Simulation summary

[DFT (r2SCAN)] Li2O3Ti (space group Immm), (010) surface plane, 7.9 Å thick: E_vac − E_VBM = 6.30 eV
[MACE-MPA-0 (machine-learned potential)] Ag4Bi2Ca (space group R-3m), (10-10) surface plane, 5.6 Å thick: surface energy = 0.47 J/m²
[r²SCAN+D3(BJ)] ordered Hf0.6Zr0.4S2 (space group C2/m), atomically thin sheet, number of layers: 2: mean nearest-neighbor separation = 2.541 angstrom, geometric thickness (center to center of the outermost atoms) = 8.790 angstrom, mean interlayer distance = 5.883 angstrom
[DFT (PBEsol)] B2Co2FeNi (space group Fmm2): electronic density of states near the Fermi level (within about 0.2 eV) = 1.017 states/eV per atom, spin polarisation near the Fermi level = -51.37 %, highest spin magnetic moment among all atomic sites = 1.914 Bohr magnetons
[DFT (r2SCAN)] CdSiCTe (space group R3m): electronic density of states near the Fermi level (within about 0.2 eV) = 0.124 states/eV per atom
[PET-OMAD-S (machine-learned potential)] Al5As6Ga2P (space group Cm): average volume per atom = 22.5 Å³/atom
[DFT (PBEsol)] Sr2HfSnO6 (space group I4/m): CBM effective mass = 0.38 mₑ
[SevenNet-l3i5 (machine-learned potential)] Cr2Br5Cl, sheet: E_form = -0.96 eV/atom
[optB88-vdW] ordered NbS0.5Se1.5 (space group P-6m2), neutral sulfur-on-selenium antisite (site 1 of 3), 36-atom host supercell (remark: doubtful): electronic density of states near the Fermi level (within about 0.4 eV) = 0.723 states/eV per atom
[DFT (PBEsol)] Al2Ga4N3P3 (space group P3m1), gallium-site cadmium (site 1 of 4), 1 in every 12 substituted: unit cell dimension a = 3.491 angstrom, lattice parameter c = 17.54 angstrom, mean distance between the dopant and the closest atom = 2.209 angstrom, ΔV_atom/V_atom = 0.515 %
[DFT (PBE)] Ag (space group Fm-3m), (111) surface plane, 7.2 Å thick (remark: doubtful): electronic density of states near the Fermi level (within about 0.2 eV) = 0.309 states/eV per atom
[rev-vdW-DF2] C (space group R-3m), sheet, 4 layers: cleavage energy Ecl = 0.40 J/m²